According to DFT-PBEsol, Ge substituting for As (Ge_As) in In3AlAsSb3 (No. 38) (1 in 4) has a ΔE_sub of 0.94 eV.